[r2SCAN+rVV10] CsLiCd3Te4 (R3m): formation enthalpy = -0.78 eV per atom
[r2SCAN] Li2FePdO4 (I-4m2): formation enthalpy = -1.51 eV per atom
[r2SCANh] Pb2AlSbO6 (Fm-3m): formation enthalpy = -1.83 eV per atom
[PBE] MgNi11H6 (P-3m1): formation enthalpy = -0.05 eV per atom